{"formula": "amorphous Al2O3 surface bearing 7.2 OH groups per nm²", "case": "SnCl4 adsorbed, 1.11 nm² periodic slab model", "xc": "r2SCAN+rVV10", "remark": "one patch of a glass that a learned potential made; the slab has a lower form", "shortest distance from the molecule's Sn to the surface's O [Å]": 2.19, "shortest distance from the molecule's Cl to the surface's H [Å]": 2.57, "maximum adsorption-induced Sn–Cl bond stretching in the molecule [%]": 4, "sum of the Bader net atomic charges over the adsorbed molecule [e]": -0.15}